With r2SCAN, we obtain for migration of the $\mathrm{Zn_{Au}}$–$\mathrm{V_{Au}}$ pair in fcc Au (path: the lowest for long-range travel) (remark: a rival form or path lies close; the same calculation in PBEsol missed its lab check) a minimum eigenvalue of ΔP$_{ij}$ = P$_{ij}$(saddle) − ⟨P$_{ij}$(ground state)⟩, averaged over orientations, P being the elastic dipole tensor (positive for expansion) of 0.7 eV, a middle eigenvalue of ΔP = P$_{saddle}$ − ⟨P$_{ground}$ state⟩, with ⟨ ⟩ the average over orientations (positive for lattice expansion) of 1.1 eV and a highest principal value of the activation elastic dipole tensor (saddle point minus orientation-averaged ground state, positive for expansion) of 4.5 eV. Calculations on Cl interstitial migration in zinc-blende ZnS (path: the lowest for long-range travel, charge -1) with PBEsol (remark: not checked against measurements) yield a minimum eigenvalue of ΔP$_{ij}$ = P$_{ij}$(saddle) − ⟨P$_{ij}$(ground state)⟩, averaged over orientations, P being the elastic dipole tensor (positive for expansion) of -10.7 eV, a middle eigenvalue of ΔP = P$_{saddle}$ − ⟨P$_{ground}$ state⟩, with ⟨ ⟩ the average over orientations (positive for lattice expansion) of -6.0 eV and a highest principal value of the activation elastic dipole tensor (saddle point minus orientation-averaged ground state, positive for expansion) of 7.8 eV. Calculations on Cu interstitial migration in C-type Sc$_{2}$O$_{3}$ (path: the lowest for long-range travel, charge +2) with r2SCAN (remark: a rival form or path lies close; the supercell may bias an open shell's anisotropy; not checked against measurements) yield a minimum eigenvalue of ΔP$_{ij}$ = P$_{ij}$(saddle) − ⟨P$_{ij}$(ground state)⟩, averaged over orientations, P being the elastic dipole tensor (positive for expansion) of -5.1 eV, a middle eigenvalue of ΔP = P$_{saddle}$ − ⟨P$_{ground}$ state⟩, with ⟨ ⟩ the average over orientations (positive for lattice expansion) of 3.9 eV and a highest principal value of the activation elastic dipole tensor (saddle point minus orientation-averaged ground state, positive for expansion) of 7.7 eV. With HSE06, we obtain for Be migration by the interstitial mechanism in anatase TiO2 [I41/amd] (path: the lowest for long-range travel, charge +2) (remark: not checked against measurements) a minimum eigenvalue of ΔP$_{ij}$ = P$_{ij}$(saddle) − ⟨P$_{ij}$(ground state)⟩, averaged over orientations, P being the elastic dipole tensor (positive for expansion) of -2.8 eV, a middle eigenvalue of ΔP = P$_{saddle}$ − ⟨P$_{ground}$ state⟩, with ⟨ ⟩ the average over orientations (positive for lattice expansion) of 3.1 eV and a highest principal value of the activation elastic dipole tensor (saddle point minus orientation-averaged ground state, positive for expansion) of 7.3 eV. With HSE06, we obtain for Fe interstitial migration in rock-salt MgO (path: the lowest for long-range travel, charge +2) (remark: a rival form or path lies close; the supercell may bias an open shell's anisotropy; not checked against measurements) a minimum eigenvalue of ΔP$_{ij}$ = P$_{ij}$(saddle) − ⟨P$_{ij}$(ground state)⟩, averaged over orientations, P being the elastic dipole tensor (positive for expansion) of -8.0 eV, a middle eigenvalue of ΔP = P$_{saddle}$ − ⟨P$_{ground}$ state⟩, with ⟨ ⟩ the average over orientations (positive for lattice expansion) of 4.5 eV and a highest principal value of the activation elastic dipole tensor (saddle point minus orientation-averaged ground state, positive for expansion) of 5.5 eV. With HSE06, we obtain for C migration by the interstitial mechanism in zinc-blende InP [F-43m] (path: the lowest for long-range travel, charge 0) (remark: a change of spin could lower the barrier; the same calculation in r2SCAN missed its lab check) a minimum eigenvalue of ΔP$_{ij}$ = P$_{ij}$(saddle) − ⟨P$_{ij}$(ground state)⟩, averaged over orientations, P being the elastic dipole tensor (positive for expansion) of -5.3 eV, a middle eigenvalue of ΔP = P$_{saddle}$ − ⟨P$_{ground}$ state⟩, with ⟨ ⟩ the average over orientations (positive for lattice expansion) of -2.1 eV and a highest principal value of the activation elastic dipole tensor (saddle point minus orientation-averaged ground state, positive for expansion) of 5.3 eV. Calculations on Ru interstitial migration in C [Fd-3m, No. 227] (path: the lowest for long-range travel, charge 0) with HSE06 (remark: a change of spin could lower the barrier; a rival form or path lies close; the same calculation in r2SCAN missed its lab check) yield a minimum eigenvalue of ΔP$_{ij}$ = P$_{ij}$(saddle) − ⟨P$_{ij}$(ground state)⟩, averaged over orientations, P being the elastic dipole tensor (positive for expansion) of -27.3 eV, a middle eigenvalue of ΔP = P$_{saddle}$ − ⟨P$_{ground}$ state⟩, with ⟨ ⟩ the average over orientations (positive for lattice expansion) of 8.7 eV and a highest principal value of the activation elastic dipole tensor (saddle point minus orientation-averaged ground state, positive for expansion) of 25.3 eV. Calculations on Fe interstitial migration in HfSiO$_{4}$ [I4$_{1}$/amd, No. 141] (path: the lowest for long-range travel along one line, charge +3) with r2SCAN (remark: the supercell may bias an open shell's anisotropy; not checked against measurements) yield a minimum eigenvalue of ΔP$_{ij}$ = P$_{ij}$(saddle) − ⟨P$_{ij}$(ground state)⟩, averaged over orientations, P being the elastic dipole tensor (positive for expansion) of -2.2 eV, a middle eigenvalue of ΔP = P$_{saddle}$ − ⟨P$_{ground}$ state⟩, with ⟨ ⟩ the average over orientations (positive for lattice expansion) of 1.3 eV and a highest principal value of the activation elastic dipole tensor (saddle point minus orientation-averaged ground state, positive for expansion) of 3.6 eV. Calculations on migration of the $\mathrm{Cl_{O}}$–$\mathrm{V_{O}}$ pair in rutile GeO$_{2}$ (path: the lowest for long-range travel, charge +3) with r2SCAN (remark: the pair may not be bound; a rival form or path lies close; not checked against measurements) yield a minimum eigenvalue of ΔP$_{ij}$ = P$_{ij}$(saddle) − ⟨P$_{ij}$(ground state)⟩, averaged over orientations, P being the elastic dipole tensor (positive for expansion) of -7.3 eV, a middle eigenvalue of ΔP = P$_{saddle}$ − ⟨P$_{ground}$ state⟩, with ⟨ ⟩ the average over orientations (positive for lattice expansion) of 5.6 eV and a highest principal value of the activation elastic dipole tensor (saddle point minus orientation-averaged ground state, positive for expansion) of 11.2 eV. Calculations on Ar migration by the interstitial mechanism in rutile SnO2 [P42/mnm] (path: the lowest for long-range travel along one line, charge 0) with HSE06 (remark: not checked against measurements) yield a minimum eigenvalue of ΔP$_{ij}$ = P$_{ij}$(saddle) − ⟨P$_{ij}$(ground state)⟩, averaged over orientations, P being the elastic dipole tensor (positive for expansion) of -0.3 eV, a middle eigenvalue of ΔP = P$_{saddle}$ − ⟨P$_{ground}$ state⟩, with ⟨ ⟩ the average over orientations (positive for lattice expansion) of 1.1 eV and a highest principal value of the activation elastic dipole tensor (saddle point minus orientation-averaged ground state, positive for expansion) of 3.7 eV. Calculations on He interstitial migration in sinoite (Si$_{2}$N$_{2}$O) (path: the lowest for long-range travel along one line, charge 0) with PBEsol (remark: not checked against measurements) yield a minimum eigenvalue of ΔP$_{ij}$ = P$_{ij}$(saddle) − ⟨P$_{ij}$(ground state)⟩, averaged over orientations, P being the elastic dipole tensor (positive for expansion) of -0.4 eV, a middle eigenvalue of ΔP = P$_{saddle}$ − ⟨P$_{ground}$ state⟩, with ⟨ ⟩ the average over orientations (positive for lattice expansion) of 0.1 eV and a highest principal value of the activation elastic dipole tensor (saddle point minus orientation-averaged ground state, positive for expansion) of 3.0 eV. Calculations on Ge migration by the interstitial mechanism in CaF2 [Fm-3m] (path: the lowest for long-range travel, charge +2) with HSE06 (remark: depends on the cell's size; not checked against measurements) yield a minimum eigenvalue of ΔP$_{ij}$ = P$_{ij}$(saddle) − ⟨P$_{ij}$(ground state)⟩, averaged over orientations, P being the elastic dipole tensor (positive for expansion) of 1.8 eV, a middle eigenvalue of ΔP = P$_{saddle}$ − ⟨P$_{ground}$ state⟩, with ⟨ ⟩ the average over orientations (positive for lattice expansion) of 12.0 eV and a highest principal value of the activation elastic dipole tensor (saddle point minus orientation-averaged ground state, positive for expansion) of 14.6 eV. Calculations on migration of the $\mathrm{Zn_{Be}}$–$\mathrm{V_{Be}}$ pair in wurtzite BeO [P6$_{3}$mc, No. 186] (path: the lowest for long-range travel within one plane, charge -2) with PBEsol (remark: a rival form or path lies close; not checked against measurements) yield a minimum eigenvalue of ΔP$_{ij}$ = P$_{ij}$(saddle) − ⟨P$_{ij}$(ground state)⟩, averaged over orientations, P being the elastic dipole tensor (positive for expansion) of -5.5 eV, a middle eigenvalue of ΔP = P$_{saddle}$ − ⟨P$_{ground}$ state⟩, with ⟨ ⟩ the average over orientations (positive for lattice expansion) of -1.3 eV and a highest principal value of the activation elastic dipole tensor (saddle point minus orientation-averaged ground state, positive for expansion) of 5.1 eV. Calculations on C migration by the vacancy mechanism in θ-Al2O3 [C2/m] (path: the lowest for long-range travel along one line, on O's site, paired with a vacancy of O, charge -2) with DD-r2SCAN (remark: a rival form or path lies close; not checked against measurements) yield a minimum eigenvalue of ΔP$_{ij}$ = P$_{ij}$(saddle) − ⟨P$_{ij}$(ground state)⟩, averaged over orientations, P being the elastic dipole tensor (positive for expansion) of -16.2 eV, a middle eigenvalue of ΔP = P$_{saddle}$ − ⟨P$_{ground}$ state⟩, with ⟨ ⟩ the average over orientations (positive for lattice expansion) of -4.1 eV and a highest principal value of the activation elastic dipole tensor (saddle point minus orientation-averaged ground state, positive for expansion) of 14.1 eV.